DFT results

r²SCAN+rVV10 run on Cr3Si [Pm-3n, no. 223], Ge incorporated on the Si sublattice (GeSi), 1 of 8 replaced finished: ΔE_sub = 0.93 eV
r²SCAN+rVV10 run on 1T-HfS2, two-dimensional (2D) nanosheet, thickness of 2 layers finished: calculated E_g^dir = 2.365 eV
DFT-PBEsol run on Na2Au [I4/mcm, no. 140] finished: a = 7.280 Å, c-axis length = 5.559 Å [experimental value: a = 7.41 Å (tI12)]
rev-vdW-DF2 run on Hf3S2Se2Te2 [C2/m] (remark: doubtful: it includes the strain energy of another functional's geometry) finished: E_f = -1.28 eV/atom
DFT (LDA) run on Ge2SiC [R3m, no. 160], (11-20) face, t_film = 5.3 Å finished: average DOS within approximately ±0.2 eV of the Fermi level = 0.394 states/eV per atom
RPBE run on InBi [F-43m], (110) surface, 19.4 Å film finished: WF = 4.02 eV
DFT-PBEsol run on MgInAlO4 [R3m], (11-20) surface, 6.6 Å film finished: electron affinity χ = 4.00 eV
DFT-PBE run on Ta3Ge2Si4 [C2, no. 5] finished: average DOS within approximately ±0.4 eV of the Fermi level = 0.312 states/eV per atom
DFT-PBEsol run on Al4GaP3As2 [Cm, no. 8] (remark: doubtful) finished: m_e* = 0.33 mₑ
DFT-PBE run on stishovite (SiO2) [P42/mnm, no. 136], (001) face, t_film = 6.7 Å (remark: doubtful: it includes the strain energy of another functional's geometry) finished: surface formation energy = 2.60 J/m^2 [experimental value: SiO2 (phase not stated): mean surface energy = 0.307 J/m² (silica)]
RPBE run on O'3-NaNiO2, N incorporated on the O sublattice (NO), dopant: N, 12.5% finished: average DOS within approximately ±0.4 eV of the Fermi level = 0.336 states/eV per atom, spin polarization ratio near the Fermi energy = 88.39 %, net spin magnetization integrated over the cell = 2.991 Bohr magnetons, maximum site-projected spin moment = 0.740 Bohr magnetons
PET-OMAD-S (machine-learned potential) run on ZrSiS [P4/nmm, no. 129], Sn incorporated on the Zr sublattice (SnZr), (001)-oriented, in-plane biaxial strain of -2.4%, 1 of 8 sites doped finished: ΔE_sub = 5.02 eV